an antiparallel bilayer of HfSe2 sliding from AbC AcB to AbC BaC stacking (under a vertical pressure of 8 GPa, sites lettered from the bottom, anions in capitals) was studied in DFT-LDA (remark: not checked against measurements), where its 2D elastic stiffness c$_{11}$ (single layer) equals 75.6 N/m and its 2D elastic stiffness c$_{12}$ (single layer) equals 14.1 N/m.